DFT results

According to RPBE//r2SCAN+rVV10, a neutral N atom on Si's site in hydrogen-covered Si(001) with a (2×1) reconstruction (in-plane supercell area of 2.36 nm²) (remark: r2SCAN+rVV10 missed its lab check) has a segregation energy from the ninth atomic layer to the top atomic layer, with that site's H gone to the gas as ½ H2 (negative if favourable) of -1.48 eV.